formula	symmetry	functional	net spin moment [μB/atom]
AgBi3S5	C2/m	PBE	0.00
NaSbTe2	Cc	r2SCAN	0.00